formula  system  method  remark  B 1s core-electron binding energy (CEBE) from the adsorbate-free substrate's vacuum level on a scale anchored to one measured line [eV]
hydroxylated α-Al2O3(0001) (15.3 bridging OH/nm²)  B atom (in B2H5; bonded to 3 H and B, and to O of the surface) of the adsorbed product of the step O-H* + B2H6 → O-B2H5* + H2, coverage = 0.73/nm2  r2SCAN ΔSCF on r2SCAN+rVV10 geometries  its lab check passed, but had no case like this; the product may have lower forms  195.86